formula & space group & case & theory & remark & result \\
\hline
BaCaTi$_2$O$_6$ & R3, rhombohedral & - & MACE-MPA-0 (machine-learned potential) & - & atomic volume 13.5 Å³ per atom \\
Rh$_3$Sn & I4/mmm, tetragonal & - & r2SCAN meta-GGA & - & lowest q = 0 optical phonon frequency ν$_{opt}$ (minus sign if imaginary) 122.6 1/cm \\
ordered Sn$_{0.3}$Si$_{0.7}$ & I$\bar{4}$m2, tetragonal & - & r2SCAN meta-GGA & - & atomic volume 24.0 Å³ per atom \\
Zr$_4$O & Pm$\bar{3}$m, cubic & - & TM & - & E$_f$ -1.18 eV/atom \\
Mg2Ti3Ag & P4/mmm & - & GGA-PBEsol & doubtful: it relaxed to a cell whose proportions differ from the given one's by over 8% & C$_{44}$ 57.04 GPa; maximum site-projected spin moment 0.553 μB; free-carrier plasma energy averaged over all directions 2.700 eV; ab-plane unscreened plasma frequency 2.984 eV; ω$_p$ ∥ c 2.014 eV; orientation-averaged ρλ product 16.24 10⁻¹⁶ Ω m² \\
YNiSi & P6$_3$/mmc, hexagonal & - & PET-OMat-S (machine-learned potential) & - & lowest q = 0 optical phonon frequency ν$_{opt}$ (minus sign if imaginary) 104.2 1/cm \\
BaTiIrIn & F-43m & - & r2SCAN meta-GGA & - & calculated band gap 0.20 eV \\
InAlO$_3$ & R3m, rhombohedral & +1.5% uniaxial deformation along [11$\bar{2}$0] & GGA-PBEsol & - & lowest q = 0 optical phonon frequency ν$_{opt}$ (minus sign if imaginary) 178.8 1/cm; average lattice thermal conductivity at 300 K 25.98 W m-1 K-1; lattice thermal conductivity κ$_⊥$ (normal to c) at 300 K 27.53 W m-1 K-1; c-axis κ$_{lat}$ at 300 K 22.90 W m-1 K-1; orientation-averaged phonon thermal conductivity at 300 K for isotopically pure material 26.03 W m-1 K-1 \\
In2AlGaP2Sb2 & Cm & -2.4% biaxial strain in the (010) plane, other dimensions held & PET-MAD-S 1.6 (machine-learned potential) & - & lowest q = 0 optical phonon frequency ν$_{opt}$ (minus sign if imaginary) 41.21 1/cm \\
ZrSe$_3$ & P2$_1$/m, monoclinic & +1.5% equibiaxial strain in (001) & r2SCAN+D3(BJ) & - & E$_{strained}$ − E$_{unstrained}$ 4.103 meV per atom; mean in-plane normal stress in the tension-positive convention 1.784 GPa \\
CsSnH2Br & Cm & - & DFT-LDA & - & atomic volume 25.9 Å³ per atom \\
Ta2NbN3 & P63/mmc & - & HSE06 hybrid DFT & - & E$_f$ -1.02 eV/atom \\